Computed values

[AM05] As1 B5 N2 P1 Sb1 (Cm) (remark: doubtful: it includes the strain energy of another functional's geometry): formation energy referenced to the Cm phases of B5N2P2As and B5N2Sb2As = 12.64 meV per atom